gas-phase reaction Ru(EtCp)(dmpd) + HF → Ru(dmpd)F + EtCpH, dmpd: 2,4-dimethylpentadienyl / transition-state theory on PBE0-D3(BJ) (remark: not checked against measurements; the saddle lies below the separated products; the barrier from the reactants' complex may be much higher) / log10(k$_{obs}$/s⁻¹) under pseudo-first-order conditions, 100 Pa co-reactant, 200 °C -12.7 / log10(k$_{obs}$/s⁻¹) under pseudo-first-order conditions, 100 Pa co-reactant, 300 °C -9.4 / log10(k$_{obs}$/s⁻¹) under pseudo-first-order conditions, 100 Pa co-reactant, 400 °C -7.6
gaseous ReO, name: rhenium monoxide / PBE0-D3(BJ)//ωB97X-D3(BJ) (remark: not checked against measurements) / vertical electron detachment energy of the anion 1.63 eV
single Ru adatom on W(110) with Sb in a quarter of its top layer / transition-state theory on PBEsol with r2SCAN+rVV10's prefactor (remark: not checked against measurements; the adatom is metastable, as it's lower once it enters or rearranges the surface; the adatom is partly embedded, or the surface buckles under it; the added element's arrangement is assumed; the prefactor is assumed, and may be tenfold off) / atomic exchange rate per path, adatom with surface atom, at 25 °C 1.1e+10 s⁻¹ / atomic exchange rate per path, adatom with surface atom, at 100 °C 3.2e+10 s⁻¹ / atomic exchange rate per path, adatom with surface atom, at 250 °C 1.1e+11 s⁻¹
two-atom system of uncharged Mg and V in free space, lowest electronic state found, relative to the separated-atom limit / scalar-relativistic ωB97M-V (remark: not checked against measurements) / E$_{int}$ at R = 1.6 Å 6.724 eV / E$_{int}$ at R = 1.8 Å 3.558 eV / E$_{int}$ at R = 2 Å 1.730 eV / E$_{int}$ at R = 2.2 Å 0.664 eV / E$_{int}$ at R = 2.4 Å 0.125 eV / E$_{int}$ at R = 2.6 Å -0.109 eV
gaseous NiBr⁺, cation of: nickel monobromide / ωB97M-V//ωB97X-D3(BJ) (remark: a ground state's spin is unsure) / spin degeneracy of the electronic ground state 3
surface reaction CH$_{3}$C(C)OH_ads → CH$_{2}$C(C)OH_ads + H_ads on single-crystal Cu(111) / optB88-vdW//rev-vdW-DF2 (remark: not checked against measurements) / reaction energy relative to isolated adsorbed species, without coadsorbate interactions 1.09 eV
Ru(0001) (clean surface), TaCl5 adsorbed, 1.01 nm² supercell / rev-vdW-DF2//r2SCAN+rVV10 (remark: this method missed its lab check on desorption) / adsorption energy for molecular (undissociated) adsorption, negative if favorable -3.48 eV
pristine α-Al$_{2}$O$_{3}$(0001), reaction AlCl3 → AlCl2* + Cl* (dissociative adsorption), 1.37 nm² surface cell / HSE06-D3(BJ)//r2SCAN+rVV10 (remark: not checked against measurements) / pre-reaction adsorption energy, negative when bound -5.88 eV
zinc blende Ge$_{0.5}$Si$_{0.5}$, Al$_{Ge}$, ordered host, 1×10²⁰ defects per cm³ in charge state -1, excluding free-carrier scattering / r2SCAN + T-matrix and Boltzmann transport (remark: this method missed its lab check on dopants that give free carriers; the real, disordered material conducts heat much less well) / lattice thermal conductivity suppression (1 − κ$_{L}$/κ$_{L}$,0) at 300 K 32 % / additional thermal resistivity at 300 K 3.8 m K/kW
α-PbO2-type TiO2 with 1 Y for Ti and 1 Ta for Ti in 8 formula units, lowest arrangement found, stress-free / DFT-PBEsol (remark: the same calculation in r2SCAN+rVV10 missed its lab check; the α-PbO2-type cell is partly reconstructed; these methods wrongly put other TiO2 phases below rutile; the α-PbO2-type cell's phonons weren't tested) / total energy referenced to the rutile polymorph -79.7 meV per formula unit
vacancy-compensated La-doped Pca2₁ Hf$_{0.5}$Zr$_{0.5}$O$_{2}$, La on 6.25% of cation sites and vacancies on 1.56% of O sites, (001) film, biaxial strain ε = +1%, one quasi-random cation arrangement in a Hf$_{15}$Zr$_{15}$La$_{2}$O$_{63}$ cell / r2SCAN+rVV10 / effective coordination number of O 3.3 / mean bond length at O sites 2.148 angstrom
low-density amorphous InGaZnO$_{4}$ (4.75 g/cm³), In atom (bonded to 5 O; 3.95 Å from the defect) at interstitial H (charge -1; as H on metal; nearest metals In at 1.9 Å, In at 2.1 Å, In at 2.8 Å, In at 2.8 Å and Zn at 2.9 Å) / DFT (r2SCAN) (remark: not checked against measurements; a learned potential made the glass; the structure isn't a minimum in HSE06; usually not the lowest form at this charge; without the cell's charged background, about 0.2 eV higher per unit of positive charge; with the core hole its sign may differ) / In 1s BE shift (initial state only) vs. mean In BE of the defect-free film -0.20 eV / initial-state In 1s core-level binding energy shift relative to the same atom in the defect-free structure -0.30 eV
methylated a-SiO$_{2}$ representing SiOCH, with surface densities of 2.8 nm⁻² for Si-CH$_{3}$ and 1.4 nm⁻² for OH, reaction O-H* + Si(nBu)(OH)3 → O-Si(nBu)(OH)2* + H2O (Si(nBu)(OH)3 = butyltrihydroxysilane), 1.45 nm² surface unit cell, gas-phase pressure of 10 Pa / transition-state theory on optB88-vdW//r2SCAN+rVV10 (remark: r2SCAN+rVV10 missed its lab check on sticking probabilities; one patch of a glass that a learned potential made; the slab may have a lower form; with estimated vibrations) / common logarithm of the net per-site reaction rate in s⁻¹ at 150 °C, competition from other reactions ignored -4.8 / common logarithm of the net per-site reaction rate in s⁻¹ at 250 °C, competition from other reactions ignored -4.4 / common logarithm of the net per-site reaction rate in s⁻¹ at 350 °C, competition from other reactions ignored -4.2 / common logarithm of the net per-site reaction rate in s⁻¹ at 450 °C, competition from other reactions ignored -4.1
hexagonal pentatitanium trisilicide (Ti$_{5}$Si$_{3}$) (P6$_{3}$/mcm), migration of the platinum interstitial / optB86b-vdW on r2SCAN geometries (remark: not checked against measurements) / energy barrier for migration parallel to [001] 0.44 eV / barrier to long-range 3D migration 2.95 eV / solution energy at the highest saddle point, relative to bulk Pt 0.58 eV
unsupported MgO(100) film (NaCl structure, Fm-3m, 5 cation layers), clean surface / r2SCAN+rVV10 (remark: not checked against measurements) / interlayer spacing between cation layers 1 and 2 (numbered from the surface, averaged over both faces) 2.072 angstrom / interlayer spacing between cation layers 2 and 3 (numbered from the surface, averaged over both faces) 2.099 angstrom
hexagonal Zr$_{6}$PtSb$_{2}$ (P$\bar{6}$2m), r2SCAN-relaxed structure / DFT (r2SCAN) / G/A (ballistic) across (0001) 0.719 ×10¹⁵ S/m² / G/A (ballistic) across (10$\bar{1}$0) 0.207 ×10¹⁵ S/m² / G/A (ballistic) across (11$\bar{2}$0) 0.207 ×10¹⁵ S/m² / G/A (ballistic) across (10$\bar{1}$1) 0.639 ×10¹⁵ S/m²
crystalline germanium (Fd-3m) with 3.4×10²⁰ cm⁻³ of gallium impurities occupying 0.781% of the lattice sites, periodic neutral impurities, r2SCAN lattice of the undoped host, spin-orbit coupling neglected, conduction band minimum taken at the L point / LAK on r2SCAN geometries (remark: not checked against measurements) / scattering potential of the dopant for valence band holes (product of cell volume and r.m.s. matrix element, wave vector change 0.48 Å⁻¹, 0.28 eV from the band edge) 51 eV Å³
InGaZnO4 (R3m) with Zr on 4% of the Ga sites (4.9×10²⁰ cm⁻³), crystal with Ga and Zn in separate layers, periodic array of neutral dopants, at the undoped r2SCAN lattice, no spin-orbit coupling / TASK on r2SCAN geometries (remark: the same calculation in HSE06 missed its lab check) / calculated electron-induced band gap change in the pristine host (jellium model, equal carrier density) -0.011 eV / absorption-edge upshift ΔE (undoped host + jellium, same electron concentration n) 0.714 eV / m*$_{e}$,opt of the undoped host at matched carrier density with jellium compensation 0.367 m_e / Drude plasma frequency of the pristine host with the same electron concentration and a uniform compensating background 1.36 eV
aqueous conversion of [Ni(NH3)3(H2O)3]²⁺ (octahedral, triplet) to [Ni(NH3)3(H2O)2]²⁺ (square pyramidal, triplet), stoichiometry completed with H₂O(l) / PBE0-D3(BJ)/SMD//B3LYP-D4 with no outer waters (remark: not checked against measurements) / standard ΔG at 25 °C 17.6 kJ mol⁻¹
a-HfO$_{2}$ with a surface OH coverage of 6.7 per nm², reaction O-[C6H15Si]* + HfCp(NMe2)3 → O-Hf(C5H5)(NMe2)2* + [C6H15Si]NMe2 (HfCp(NMe2)3 = (cyclopentadienyl)tris(dimethylamido)hafnium) at a full inhibitor layer of butyl(dimethylamino)dimethylsilane (bound by SiMe2(nBu)(NMe2) + H* → SiC6H15* + C2H7N; 2.5 per nm²), less one molecule per cell,, 1.19 nm² surface unit cell, gas-phase pressure of 10 Pa / transition-state theory on HSE06-D3(BJ)//r2SCAN+rVV10 (remark: not checked against measurements; from a constrained structure, not a true saddle; one patch of a glass that a learned potential made; the final products' energy is unknown; with estimated vibrations) / common logarithm of the net per-site reaction rate in s⁻¹ at 150 °C, competition from other reactions ignored -39.7 / common logarithm of the net per-site reaction rate in s⁻¹ at 250 °C, competition from other reactions ignored -33.3 / common logarithm of the net per-site reaction rate in s⁻¹ at 350 °C, competition from other reactions ignored -28.9
β-silicon nitride (P6$_{3}$/m), P$_{N}$, charge +1, spin 1/2, on the N site with 3 Si at a mean 1.73 Å, about C3h symmetry, nucleus: N with 3 Si at 1.71 to 1.74 Å, 2.99 Å from the atom with the most spin, mean of 6 alike / DD-PBE0 on HSE06 geometries (remark: this charge is never the stable one) / ¹⁴N Fermi contact hyperfine constant 1.49 MHz / axial part b of the ¹⁴N hyperfine interaction (A∥ = a$_{iso}$ + 2b) 0.73 MHz / ¹⁴N nuclear quadrupole coupling constant -2.17 MHz / spin density integrated over the atom's Voronoi cell 0.011 electrons
gaseous pyrimidine / r2SCAN-D4//ωB97X-D3(BJ) (remark: not checked against measurements) / first adiabatic ionization energy (cation relaxes to a rearranged structure) 9.11 eV
rhombohedral LAO (R$\bar{3}$c), C$_{Al}$ / DD-RSH-CAM (remark: r2SCAN misplaces the host's 4f levels; a charge may not be stable; the host's gap may be too wide; this method missed its lab check) / (+/0) CTL above the VBM 5.08 eV / (+/0) CTL below the CBM 1.31 eV / (0/-) CTL above the VBM 5.12 eV / (0/-) CTL below the CBM 1.27 eV
Sb in place of one Al atom in the top plane of the Al(111) surface / r2SCAN+rVV10 on rescaled rev-vdW-DF2 geometries (remark: the same calculation in rev-vdW-DF2 missed its lab check on pure metals) / substitutional incorporation energy (Sb source: gaseous SbH$_{3}$ minus 3/2 H$_{2}$, Al sink: crystalline Al) -1.28 eV / segregation energy ΔE$_{seg}$ referenced to a like site 4.7 Å beneath the surface (negative values favour this site) -1.18 eV